We ran r2SCAN meta-GGA on Mg2Ag5In5 (space group Pmmm) and found that its nearest neighbours (Ag–In) is 2.71 Å and its nearest neighbours (Mg–Ag) is 2.93 Å.